Calculated properties

crystal; symmetry; method; density [g/cm³]; energy above competing phases [meV/atom]; cohesive energy [eV/atom]
orthorhombic Bi2SiO5; Cmc21; DFT-r2SCAN; 7.82; 11; 4.91